Computed values

| Crystal | Symmetry | System | Theory | Remark | Result |
|---|---|---|---|---|---|
| Pt7Sn3(100) surface | C2/m | 7.6 Å film | PBEsol | - | work function Φ 4.6 eV |
| Pt2Au2Cu3(010) surface | P-1 | 10.7 Å film | r2SCAN | - | surface energy γ 1.4 J m⁻² |
| PbZnTe2 | R3m | two-dimensional (2D) nanosheet, 1 layer | HSE06+D3 | doubtful | electron affinity χ 4.0 eV |
| In3As2Sb | Pmm2 | neutral antimony on the indium site (SbIn) (site 3 of 4), 24-atom cell, from the pure elements | SevenNet-l3i5 (machine-learned potential) | - | defect formation enthalpy ΔHf 1.2 eV |
| Mg2TeO5 | C2/c | neutral magnesium on the tellurium site (MgTe), 48-atom cell | PBEsol | doubtful | computed largest gap near EF 1.865 eV |
| CoPt2Ni3 | P-3m1 | - | r2SCAN | - | net magnetic moment μ 0.8 μB/atom |
| Pb5S4Se | I4/m | - | AM05 | - | computed direct band gap 0.454 eV |
| NbNi2 | I4/mmm | - | r2SCAN | - | a-axis lattice constant 3.159 Å; unit cell dimension c 7.813 Å |
| ordered W0.5Mo0.5Ge | P-6m2 | - | PBEsol | without LO-TO splitting | highest optical phonon frequency at Γ 301 cm-1 |
| FeNiZn2 | P4/mmm | (110) surface, 7.4 Å film | r²SCAN+rVV10 | - | average DOS within approximately ±0.2 eV of the Fermi level 0.565 states/eV per atom; spin polarization near EF -36.78 %; highest spin magnetic moment among all atomic sites 2.931 μB |
| K2HgCl4 | C2/m | (001) surface, 20.6 Å film | LDA | - | valence band maximum below the vacuum level 5.9 eV |
| TiTaW2(110) surface | F-43m | 11.2 Å film | HSE06 | - | computed band gap 0.0 eV |
| Rb2NaVF6 | Fm-3m | neutral vacant rubidium site (Va(Rb)), 30-atom cell, from the pure elements | AM05 | doubtful: it includes the strain energy of another functional's geometry | defect formation enthalpy ΔHf 2.6 eV |
| MgAu2Sn(110) surface | Fm-3m | 9.5 Å film | PBEsol | - | computed band gap 0.0 eV |
| Ag2HgSiSe3Te(010) surface | Cm | 12.5 Å film | PBEsol | - | valence band maximum below the vacuum level 5.6 eV |
| YCoNi3Sn6 | Cm | - | r2SCAN | - | enthalpy of formation -0.2 eV per atom |
| La2Au6Al | P-3m1 | - | r²SCAN+SOC | doubtful: it includes the strain energy of another functional's geometry | enthalpy of formation -0.7 eV per atom |
| TiPt2Al | - | (110) slab, about 8 Å thick, with Sn for the outermost Al | r2SCAN | - | average DOS within approximately ±0.2 eV of the Fermi level 0.761 states/eV per atom |
| ordered ZrS0.4Se1.6 | P-1 | bismuth atom occupying a sulfur lattice site (BiS), 1 in 4 | BEEF-vdW | doubtful: it includes the strain energy of another functional's geometry | substitution energy 3.1 eV |
| Li2Nb2Se3S | P3m1 | - | r2SCAN | - | computed direct band gap 1.184 eV |
| RbLiH2Br3Cl | P1 | - | PBEsol | - | G_Hill 5.43 GPa; Hill-averaged Young's modulus 14.09 GPa; highest Gamma-point phonon wavenumber of the calculated cell 1225 cm-1; excess enthalpy over a mechanical mixture of I222 RbLiH2Cl4 and I222 RbLiH2Br4 0.517 meV atom⁻¹; ν (Hill average) 0.298; longitudinal wave velocity of the polycrystalline aggregate 2.510 km s⁻¹ |
| Pt5Cu6Zn(001) surface | Immm | 11.4 Å film | PBEsol | - | average DOS within approximately ±0.2 eV of the Fermi level 0.579 states/eV per atom |
| Ta3Ru | Fm-3m | - | r2SCAN | - | average DOS within approximately ±0.2 eV of the Fermi level 0.593 states/eV per atom; avg. Fermi velocity vF 5.192 10⁵ m/s |
| Ir7Al | Fm-3m | mercury atom occupying an aluminum lattice site (HgAl), 1 in 4 | HSE12 | - | average DOS within approximately ±0.4 eV of the Fermi level 0.453 states/eV per atom |